{"formula": "a-InGaZnO4", "case": "Ga atom (bonded to 4 O; 3.74 Å from the defect) at an O vacancy with one H 2.7 Å away (charge -1; as H on metal; the missing O was bonded to 1 In and 3 Zn; the metals nearest to the vacant site are In at 1.4 Å, Zn at 2.2 Å, Zn at 2.4 Å, Zn at 3.0 Å and In at 3.2 Å)", "xc": "LAK on r²SCAN geometries", "remark": "such values missed their lab check; a learned potential made the glass; metals trap two of the electrons, and in HSE06 such forms are almost never as stable as charge +1; includes a lasting rearrangement of the glass", "quadrupole coupling C_Q of ⁷¹Ga [MHz]": -21.5}
{"formula": "HfO2:Ho (Pca2₁, 12.5% cation-site substitution, 3.12% of O sites vacant for charge balance)", "case": "fully relaxed (zero stress), one Hf28Ho4O62 SQS realization, single ferroelectric domain, Voigt axes 1 ∥ long lattice vector and 3 ∥ P counted from fluorite", "xc": "DFT-HSE06", "remark": "not checked against measurements", "piezoelectric constant e33 [C/m²]": -0.62, "piezoelectric constant e31 [C/m²]": -0.51, "piezoelectric constant e32 [C/m²]": -0.97, "piezoelectric constant e15 [C/m²]": 0.10, "piezoelectric constant e24 [C/m²]": 0.58}
{"formula": "reaction Ru(acac)2(CO)2* + O* → Ru(acac)(CO)2* + CH3C(O)2CHC(CH3)O* on Ru(10-11)", "case": "acac: acetylacetonate", "xc": "rev-vdW-DF2", "remark": "this method puts whole depositions too far uphill", "reaction energy (each species adsorbed separately) [eV]": -0.26}
{"formula": "gas-phase abstraction Ru(EtCp)2 + F → Ru(cyclo[C(CH2CH2)CHCHCHCH])(EtCp) + HF", "xc": "PBE0-D3(BJ)//ωB97X-D3(BJ)", "remark": "the same calculation in ωB97M-V missed its lab check on transition metals' reaction enthalpies", "reaction enthalpy at 298 K [kJ/mol]": -141.6}
{"formula": "germanium (100)-(2×1) surface with one SH group and one hydrogen atom per dimer and the groups lined up on one side of the row", "case": "band of the Hf-Cl stretch of Cl bonded to Hf (the lower in wavenumber of 2 such; one mode per cell) at the reacting site after the step S-H* + HfCl4 → S-HfCl3* + HCl, supercell cross-section 1.3 nm²", "xc": "DFT-PBEsol", "remark": "the product may have lower forms", "harmonic wavenumber [cm-1]": 315}
{"formula": "monoclinic HfO2", "case": "Zr_{Hf}-La_{Hf}, charge 0, spin 1/2, about C1 symmetry, nucleus: Zr with 7 O at 1.97 to 2.27 Å, part of the defect, 3.89 Å from the atom with the most spin", "xc": "DD-PBE0 on HSE06 geometries", "remark": "the isotropic part is numerically unsure by about 3 MHz; the isotropic part lacks core polarization", "isotropic ⁹¹Zr hyperfine coupling a [MHz]": 0.15}
{"formula": "amorphous Ga-Zn-O with Ga:Zn = 1:5", "case": "Zn atom (bonded to 4 O; 2.81 Å from the defect) at interstitial H (charge +1; as a hydroxyl; nearest metals Zn at 2.4 Å, Zn at 2.5 Å, Zn at 2.6 Å, Zn at 2.8 Å and Zn at 2.8 Å)", "xc": "LAK on r²SCAN geometries", "remark": "such values missed their lab check; a learned potential made the glass", "quadrupole coupling C_Q of ⁶⁷Zn [MHz]": 11.7}
{"formula": "cubic W", "sg": "Im-3m, no. 229", "case": "freestanding 1.12-nm-thick (110)-oriented thin film, thickness: 5 atomic layers, top-side adsorbate: ordered Cl at 7 atoms/nm², temperature: 300 K, transport direction: [001]", "xc": "DFT-r2SCAN", "remark": "not checked against measurements; the adsorbed atoms are so close that they probably repel and overlap", "ballistic conductance per width [G₀/nm]": 11.7, "ballistic conductance per cross-sectional area [×10¹⁵ S/m²]": 0.805, "ratio to the bulk's ballistic conductance per area": 0.920, "ratio to the bulk's conductivity (at the same constant relaxation time)": 0.619, "ratio to the clean film's ballistic conductance (along the same crystal direction)": 0.660}
{"formula": "4H-SiC", "sg": "P63mc, no. 186", "case": "vanadium on the Si site paired with a Si-on-C antisite defect, 4H polytype, charge +1, on the C site with 4 Si at 1.89 Å and the Si site with 4 C at 1.88 to 1.89 Å, atom: C with 3 Si at 1.88 to 1.91 Å and 1 V at 1.91 Å, 1.9 Å from the defect", "xc": "r²SCAN ΔSCF", "remark": "such values missed their lab check", "core-level C 1s binding-energy shift (relative to the same site in the perfect crystal) [eV]": 0.27, "core-level C 1s binding-energy shift (relative to the mean over C's sites in the perfect crystal) [eV]": 0.24, "initial-state part of the C 1s shift (relative to the same site in the perfect crystal) [eV]": 0.65, "final-state (screening) part of the C 1s shift (relative to the same site in the perfect crystal) [eV]": -0.38}
{"formula": "clean (010) face of orthorhombic NiSi (Pnma, shortest axis b)", "case": "C atom (bonded to H, O and 2 C) of intact adsorbed AlMe2(OiPr), surface coverage 0.44 nm⁻²", "xc": "PBEsol ΔSCF on r²SCAN+rVV10 geometries", "remark": "not checked against measurements; the thin slab distorts; the surface is metastable, as it has a lower form; at best metastable, as a reacted form is lower", "core-level C 1s binding-energy shift (relative to C bonded to H, O and 2 C in gaseous AlMe2(OiPr), after adding the adsorbate-free surface's work function) [eV]": -0.54}
{"formula": "monolayer In2Se2Te in the α-In2Se3 structure with atomic sequence Se–In–Se–In–Te from bottom to top", "case": "energy zero: polar form, fourfold metal down, structure: AbCaB, sixfold metals, middle anion centred, lattice relaxed for this structure", "xc": "DFT (LDA)", "remark": "not checked against measurements; rough, as the gap is nearly or fully closed; the gap closes away from the polar form, so it's sensitive to the k-mesh", "energy relative to the polar form [meV per 5-atom cell]": 24.07}
{"formula": "the gas-phase dissociative electron attachment e⁻ + ScH(OiPr)2 → Sc(OiPr)2⁻ + H", "xc": "r²SCAN-D4//ωB97X-D3(BJ)", "remark": "not checked against measurements", "thermochemical threshold energy at 0 K [eV]": 2.43}